Computed values

1. Co4Cu (I4/mmm, no. 139), neutral V_Cu defect, 25-atom supercell: HSEsol (remark: doubtful: the cells may be in different spin or electronic states, so their differences needn't come from the stated change) mean density of states in a window of roughly ±0.4 eV centred on EF 0.313 states/eV per atom, DOS spin polarization near EF -36.80 %, net spin magnetization integrated over the cell 38.4 Bohr magnetons, largest local magnetic moment (spin contribution) 2.103 Bohr magnetons
2. Hf2ZrSnSe8 (P3m1, no. 156), As_Se defect (site 3 of 8), 1-in-24 replacement: r2SCAN+D3(BJ) calculated HOMO-LUMO energy gap ΔEHL 0.000 eV
3. scandium tantalate (P2/m, no. 10), neutral Ta_Sc defect, 24-atom supercell: rVV10 calculated largest Eg near the Fermi energy 3.274 eV, calculated HOMO-LUMO energy gap ΔEHL 0.000 eV
4. MgY3Pd2CuAl2 (Amm2, no. 38), neutral Cu_Pd defect, 36-atom supercell: PBEsol mean density of states in a window of roughly ±0.4 eV centred on EF 0.636 states/eV per atom
5. La3Co3Sb (P63/m, no. 176), Pb_Sb defect, 1-in-4 replacement: PBEsol mean density of states in a window of roughly ±0.4 eV centred on EF 1.217 states/eV per atom, DOS spin polarization near EF -39.51 %, net spin magnetization integrated over the cell 8.469 Bohr magnetons, largest local magnetic moment (spin contribution) 1.016 Bohr magnetons
6. Hg4S2SeTe (Pmm2), neutral S interstitial, 32-atom cell, from the pure elements: PBEsol+D3(BJ) (remark: doubtful: it includes the strain energy of another functional's geometry) formation enthalpy 0.69 eV
7. Co3NiSiGe (Pmn21), (100) surface, 3.7 Å film: SOGGA calculated bandgap energy 0.00 eV
8. TiGe3O8 (Pmmm, no. 47), Sb_Ge defect (site 2 of 3), 1-in-9 replacement: LDA calculated HOMO-LUMO energy gap ΔEHL 0.000 eV
9. Sc5Co2 (C2/c), (110) surface, 10.8 Å film: HSE06 mean density of states in a window of roughly ±0.2 eV centred on EF 0.632 states/eV per atom
10. Na2CdMnCl6 (R3, no. 146), neutral Mn_i defect, 30-atom supercell, referenced to the pure elements: HSE06 (remark: doubtful: it includes the strain energy of another functional's geometry) formation enthalpy 1.42 eV
11. TiNbGe (P-62m), neutral Nb vacancy, 27-atom cell: r2SCAN avg. 1NN radial relaxation around the defect (+ outward, − inward) -0.040 Å, maximum host-atom displacement 0.106 Å
12. LiBa5Nb4O15 (R-3m, no. 166), neutral V_O defect (site 3 of 3), 25-atom supercell: HSE06 mean density of states in a window of roughly ±0.4 eV centred on EF 0.147 states/eV per atom
13. MgLi2SiSe3S (Cm, no. 8): HSE06 alloy formation enthalpy from the I-42m parent compounds MgLi2SiS4 and MgLi2SiSe4 3.120 meV/atom
14. Fe8Si (I4/mmm, no. 139), (101) facet, 9.3 Å thick film: r2SCAN (remark: doubtful: this method may have relaxed the cell to another structure than the given one) surface energy σ 2.58 J m-2
15. Cu7Al3 (C2/m, no. 12), (100) facet, 12.8 Å thick film: HSE06 mean density of states in a window of roughly ±0.2 eV centred on EF 0.273 states/eV per atom
16. AuCu3Al2 (I41/amd), (001) surface, 5.7 Å film: r2SCAN surface energy σ 1.73 J m-2
17. NbV2Mo (P4/mmm), (110) surface, 8.7 Å film: PET-OMAD-S (machine-learned potential) surface energy σ 2.48 J m-2
18. La2PTe (R3m, no. 160), neutral V_P defect, 28-atom supercell, referenced to the pure elements: PBEsol formation enthalpy 4.01 eV
19. Zr2Al3 (Fdd2, no. 43), (100) facet, 7.2 Å thick film: N12 mean density of states in a window of roughly ±0.2 eV centred on EF 0.844 states/eV per atom
20. CdHg4Te5 (I-4m2, no. 119), (100) facet, 6.9 Å thick film: PBEsol IP 4.91 eV
21. Mo2ReS5Te (Cm), sheet, 2 layers: r2SCAN+D3(BJ) mean density of states in a window of roughly ±0.2 eV centred on EF 0.402 states/eV per atom
22. Mg4As3 (I-43d, no. 220), neutral Mg_i defect, 56-atom supercell: MS0 mean density of states in a window of roughly ±0.4 eV centred on EF 0.274 states/eV per atom
23. La2YIn3Se6 (C2/m, no. 12): r2SCAN heat of formation -1.54 eV/atom
24. Zr4Pd4SnGeSi2 (Pm, no. 6): HSE06 orientationally averaged effective hole mass (harmonic average) 0.478 m0